With HISS, we obtain for interstitial O near the interface of Si2N2O on Si(001) (0.6 Å into the Si from interface 2, bonded to 2 Si at charge 0, bonded to 2 Si at charge -2) (remark: one site in one model; a metastable level in HSE06; its rebonding leaves an atom further out short of a bond; the defect moves or rebonds away from this site; the same calculation in HSE06 missed its lab check) an Et − Ev (-1/-2), Si of 0.06 eV.

With TASK, we obtain for an O vacancy decorated with 2 H atoms in the interfacial region of HfO2 on Si(001) (d = 6.5 Å from interface 1 (upper Si(001)/a-HfO2 interface) into amorphous HfO2) (remark: one site in one model; one charge is only metastable; the passivant doesn't stay bonded at the defect; an unsure charge correction; its depth differs with its charge; the same calculation in HSE06 missed its lab check) an Et − Ev (+4/+2), Si of -0.78 eV and an Et − Ev (+3/+2), Si of -2.05 eV.

Calculations on interstitial O near the interfaces of the HfO2/SiO2 stack on Si(110) (3.5 Å into the amorphous HfO2 from interface 3, the second interface of SiO2 with HfO2, bonded to 1 Hf + 1 Si at charge 0, bonded to 2 Hf + 1 Si at charge -2) with hybrid DFT (HSE06) (remark: one site in one model; one charge is only metastable; the defect moves or rebonds away from this site; its depth differs with its charge; this method missed its lab check) yield an Et − Ev (0/-2), Si of -0.03 eV, a distance of the (0/-2) trap level below EC of Si of 1.15 eV, a defect level (0/-2) above EV of a-HfO2 of 2.56 eV, an energy from the 0/-2 transition level up to the amorphous HfO2 CBM of 3.00 eV, a defect level (0/-2) above EV of a-SiO2 of 3.21 eV and an energy from the 0/-2 transition level up to the amorphous SiO2 CBM of 4.26 eV.

Calculations on an O vacancy with added 2 H near the interface of SiO2 on Si(001) (model 2) (z = 0.8 Å into Si, with z = 0 at interface 1) with DFT (r2SCAN) (remark: one site in one model; one charge is only metastable; the same calculation in HSE06 missed its lab check) yield an Et − Ev (+2/0), Si of -0.72 eV, an Et − Ev (+1/0), Si of -1.47 eV, an Et − Ev (0/-1), Si of 2.83 eV and an Et − Ev (0/-2), Si of 1.70 eV.

With TASK, we obtain for interstitial H near the interfaces of the ZrO2/SiO2 stack on Si(001) (0.3 Å into the a-SiO2 layer from interface 4 with the lower (001) face of Si, bonds to 1 O when charged +1, to 1 Si when charged -1) (remark: one site in one model; a metastable level in HSE06; its depth differs with its charge; the same calculation in HSE06 missed its lab check) an Et − Ev (+1/0), Si of 0.79 eV.

Calculations on interstitial O near the interfaces of the Hf0.5Zr0.5O2/SiO2 stack on Si(001) (d = 0.6 Å into Si from interface 1, upper SiO2/Si(001) face, 2-fold Si coordination for q = 0, 2-fold for q = -2) with DFT (r2SCAN) (remark: one site in one model; one charge is only metastable; its rebonding leaves an atom further out short of a bond; the defect moves or rebonds away from this site; not converged with the cell's size; its depth differs with its charge; the same calculation in HSE06 missed its lab check) yield an Et − Ev (0/-1), Si of 1.28 eV and an Et − Ev (0/-2), Si of 0.98 eV.

Calculations on a regular Si-Si bond with added O near the interface of Si4O5N2 on Si(001) (0.1 Å into the a-Si4O5N2 from interface 2) with hybrid DFT (HSE06) (remark: one site in one model; one charge is only metastable; the defect moves or rebonds away from this site; this method missed its lab check) yield an Et − Ev (+2/0), Si of -0.45 eV and an Et − Ev (+1/0), Si of -1.00 eV.

Calculations on V_N + H near the Si3N4/Si(001) interface (0.3 Å into the a-Si3N4 from interface 1) with DFT (r2SCAN) (remark: one site in one model; a metastable level in HSE06; the passivant doesn't stay bonded at the defect; the defect moves or rebonds away from this site; includes a wider rearrangement of the stack; the same calculation in HSE06 missed its lab check) yield an Et − Ev (+2/+1), Si of 0.66 eV.